According to r2SCAN, ZnIn2SnO6 (space group R3) has a density of 7.02 g/cm³, an energy above competing phases of 40 meV/atom and a cohesive energy of 4.43 eV/atom.

According to r²SCAN+rVV10, NbV3O10 (space group P-4m2) has a density of 3.75 g/cm³, an energy above competing phases of 98 meV/atom and a cohesive energy of 6.10 eV/atom.

As measured, HoAgSe2 (P212121) has a density of 7.17 g/cm³ (orthorhombic, AgErSe2 type, X-ray). According to r²SCAN+rVV10, HoAgSe2 (space group P2_12_12_1) has a density of 7.43 g/cm³ and an energy above competing phases of 12 meV/atom.

According to HSE06, Tb2CuGe4O12 (space group P-1) has a density of 5.63 g/cm³ and an energy above competing phases of 0 meV/atom.

According to r2SCAN, Ba4YCuW2O12 (space group P4/mmm) has a density of 7.25 g/cm³, an energy above competing phases of 39 meV/atom and a cohesive energy of 6.17 eV/atom.

According to r2SCAN, CaZr2Ir2 (space group I4/mmm) has a density of 9.00 g/cm³, an energy above competing phases of 1 meV/atom, a cohesive energy of 6.31 eV/atom and a states at Fermi level of 0.70 per eV per atom.

According to r2SCAN, BaLa2Te4 (space group Pnma) has a density of 5.72 g/cm³, an energy above competing phases of 2 meV/atom and a cohesive energy of 4.66 eV/atom.

At the r2SCAN level, ScZr30Sn18Si5 (space group R-3m) (no spin) shows a density of 7.25 g/cm³, a cohesive energy of 5.47 eV/atom and a states at Fermi level of 0.581 per eV per atom.